Computed values

With DFT (r2SCAN), we obtain for Sc4CuSeS2 (#10) a lattice constant a of 6.503 Å, a lattice constant b of 3.676 Å, a lattice constant c of 6.587 Å, a density of 4.293 g/cm³, a mean distance to the nearest neighbour of 2.623 Å and a mean distance from Cu to its 6 nearest neighbours of 2.647 Å.